ordered Sn0.5Ge0.5Sb2Te4 in C2/m, No. 12, freestanding sheet, number of layers: 2
functional: r2SCAN+rVV10
electron effective mass: 0.09 m_e

Ba3Au4Al4 in I-42m, neutral Al vacancy, 33-atom cell, from the pure elements
functional: HSE06
remark: doubtful: it includes the strain energy of another functional's geometry
formation energy: 0.58 eV

NaBGeO4 in I-4, No. 82
functional: mBEEF
electron effective mass: 0.53 m_e

TaSi2 in P3212, Co substituting for Ta, 1 in 9
functional: r2SCAN
substitution energy: 2.39 eV

CsNa2P in Pmmn
functional: LAK
calculated widest gap near the Fermi level: 0.869 eV
calculated gap between filled and empty levels: 0.869 eV

LaY4Au5, (110) film, about 10 Å thick, with Ag for the outermost Au
functional: HSEsol
calculated band gap: 0.00 eV

FeCo2Ni2 in I4mm
functional: r2SCAN
lattice constant a: 2.476 Å
lattice constant c: 17.72 Å

Au2Al in Pnma, No. 62, (001)-oriented surface, film thickness 8.9 Å
functional: PET-OMat-S (machine-learned potential)
surface energy: 0.90 J/m2

BaMgBiF in P4/nmm, No. 129, (100)-oriented surface, film thickness 9.3 Å
functional: r2SCAN
electron affinity: 2.14 eV

BaLa3 in R-3m, No. 166, (10-10)-oriented surface, film thickness 10.8 Å
functional: AM05
density of states within about 0.2 eV of the Fermi level: 1.684 states/eV per atom

CaWO4 in P2/c, No. 13, (010)-oriented surface, film thickness 11.5 Å
functional: HSE12+SOC
calculated band gap: 5.84 eV

CrPdAs in Pnma
functional: PBEsol
remark: without LO-TO splitting
highest zone-center phonon: 273 cm-1

PbSn4Se5 in C2/m, No. 12
functional: OFR2
remark: doubtful: it includes the strain energy of another functional's geometry
formation energy: -0.46 eV/atom

bulk Janus 2H-MoSSe, freestanding sheet, number of layers: 3
functional: LDA
remark: doubtful
electron affinity: 5.91 eV

RbKAuSb in Amm2, No. 38, Sn_Sb (10-fold site), substituted fraction x = 1/8
functional: r2SCAN+D3(BJ)
substitution energy: 1.31 eV

MgLaIr2Ge2 in P-3m1, Ba substituting for La, 1 in 6
functional: PBEsol
density of states within about 0.4 eV of the Fermi level: 0.494 states/eV per atom

Pb5SnS5Te in P3m1, No. 156
functional: HSE06
calculated widest gap near the Fermi level: 0.358 eV
calculated gap between filled and empty levels: 0.358 eV

karrooite (MgTi2O5) in Cmcm, No. 63, Co_Ti, substituted fraction x = 1/12
functional: r2SCAN+rVV10
remark: doubtful: it includes the strain energy of another functional's geometry
substitution energy: 8.21 eV

Fr2TaOCl5 in I4mm, No. 107, (100)-oriented surface, film thickness 7.1 Å
functional: r2SCAN
ionization potential: 6.98 eV

Sc3As2S, (10-10) film, about 10 Å thick ({211} on the underlying cubic axes), with In for the outermost Sc
functional: PBEsol
density of states within about 0.2 eV of the Fermi level: 0.194 states/eV per atom

Zr2ZnIn in P4/mmm, No. 123
functional: r2SCAN+D3(BJ)
volume: 19.7 Å³/atom

YNbSi in P4/nmm, (100) surface, 9.9 Å film
functional: HSE06
density of states within about 0.2 eV of the Fermi level: 0.719 states/eV per atom

BaMgAg in I4/mmm, (100) surface, 11.8 Å film
functional: r2SCAN
surface energy: 0.56 J/m2

Y2Zr2O7 in C2/m, No. 12
functional: HSE12
calculated smallest direct gap: 6.535 eV

CaLa4Te5 in I4/m, No. 87, P_Te (next to 1 Ca and 5 La), substituted fraction x = 1/15
functional: r2SCAN
substitution energy: -0.24 eV

A15 Ti3Ir, Rh_Ir, substituted fraction x = 1/8
functional: PBEsol
density of states within about 0.4 eV of the Fermi level: 1.321 states/eV per atom

Ge7Si5C2 in R3m
functional: HSE06
density of states within about 0.4 eV of the Fermi level: 0.042 states/eV per atom

VSe2 in P63/mmc, neutral Se vacancy (site 2 of 2), 36-atom cell
functional: r2SCAN+D3(BJ)-ATM
density of states within about 0.4 eV of the Fermi level: 0.417 states/eV per atom
spin polarisation near the Fermi level: 44.07 %
net spin moment of the cell: 14.34 μB
largest spin moment on one atom: 1.736 μB

KLi2As in Pmmn, (100) surface, 8.9 Å film
functional: MS2
remark: doubtful: it includes the strain energy of another functional's geometry
surface energy: 0.59 J/m2

Au2Cu3In in P-62m, (10-10) surface, 8.5 Å film
functional: PBEsol
density of states within about 0.2 eV of the Fermi level: 0.345 states/eV per atom

CoPtNiAl in R3m, No. 160, (11-20)-oriented surface, film thickness 4.0 Å
functional: EAM (force field)
surface energy: 2.06 J/m2

Y6C2PS3 in C2/m, (010) surface, 11.3 Å film
functional: HSE06
calculated band gap: 0.00 eV